Within TASK, oxygen vacancy with incorporated sulfur near the interface between amorphous SiO2 and the amorphous InGaZnO4 beneath it (z = 1.6 Å into amorphous SiO2, with z = 0 at interface 1) (remark: one site in one model; a metastable level in HSE06; the same calculation in HSE06 missed its lab check) is found to have a transition level above valence band of amorphous InGaZnO4 (+2/+1) of 0.11 eV.